La2Y4Li5Au in I4/mmm
functional: SevenNet-l3i5 (machine-learned potential)
ΔHf: -0.02 eV atom⁻¹

trigonal NiAu₂CuIn₂ in P3m1
functional: RPA@r²SCAN
remark: doubtful: it includes the strain energy of another functional's geometry
ΔHf: -0.07 eV atom⁻¹

rhombohedral InAl₃N₂As₂ in R3m
functional: GAM
ΔHf: 0.25 eV atom⁻¹

HfZr2Ga4 in Immm
functional: DFT (PBEsol)
ΔHf: -0.57 eV atom⁻¹

triclinic C₁₆H₄F₆P₂Se₂ in P-1
functional: r²SCAN+D3(BJ)
ΔHf: -0.30 eV atom⁻¹

TiFe2Zn in P4/mmm
functional: SevenNet-0 (machine-learned potential)
remark: doubtful: it relaxed to a cell whose proportions differ from the given one's by over 8%
ΔHf: -0.20 eV atom⁻¹

monoclinic Zn₅S₂SeTe₂ in Cm
functional: DFT (PBEsol)
ΔHf: -0.58 eV atom⁻¹

Ir4Rh4Zn4Al3Ge in P-42m
functional: r²SCAN+SOC
remark: doubtful: it includes the strain energy of another functional's geometry
ΔHf: -0.68 eV atom⁻¹

trigonal Ca₂ZnO₃ in P-3m1
functional: mBEEF
ΔHf: -2.56 eV atom⁻¹

cubic Hf₄BN₃ in Pm-3m
functional: DFT (r2SCAN)
ΔHf: -1.75 eV atom⁻¹

monoclinic ordered Sn₂Se₂.₅S₀.₅ in C2/m
functional: DFT (PBEsol)
ΔHf: -0.36 eV atom⁻¹

rhombohedral HgVF₆ in R-3
functional: DFT (r2SCAN)
remark: doubtful
ΔHf: -2.53 eV atom⁻¹

Rh5Pt4 in I4/mmm
functional: DFT (r2SCAN)
ΔHf: -0.02 eV atom⁻¹

tetragonal AgPd₂Zn in P4/mmm, Cmmm symmetry prior to relaxation
functional: PET-MAD-S 1.6 (machine-learned potential)
ΔHf: -0.33 eV atom⁻¹

tetragonal Mg₃Ag₄Al in I4/mmm
functional: SG4
ΔHf: -0.22 eV atom⁻¹

orthorhombic B₃Al₄As₆Sb in Imm2
functional: DFT (PBEsol)
ΔHf: -0.01 eV atom⁻¹

tetragonal TiVMoGa₄ in I-4m2
functional: DFT (r2SCAN)
ΔHf: -0.30 eV atom⁻¹

tetragonal Hf₂RuPdAs₂ in I-42d
functional: PET-MAD-S 1.6 (machine-learned potential)
ΔHf: -0.81 eV atom⁻¹

Sr2Sc2O5 in C2/m
functional: MACE-MPA-0 (machine-learned potential)
ΔHf: -3.29 eV atom⁻¹

trigonal Pt₄Cu₃AgBi₈ in P-3m1
functional: MACE-MPA-0 (machine-learned potential)
ΔHf: -0.14 eV atom⁻¹

NiCu6 in Fmmm
functional: DFT (PBEsol)
remark: doubtful: the cells may differ in a second way, such as a distortion that only some of them made, so their differences needn't come from the stated change
ΔHf: 0.04 eV atom⁻¹

BaRhIrSn2 in P4/nmm
functional: SCAN
ΔHf: -0.60 eV atom⁻¹

rhombohedral Ta₂GaSe₂ in R-3m
functional: rev-vdW-DF2
ΔHf: -0.42 eV atom⁻¹

YMnPdGe2 in I-4m2
functional: DFT (r2SCAN)
remark: doubtful: it includes the strain energy of another functional's geometry
ΔHf: -0.74 eV atom⁻¹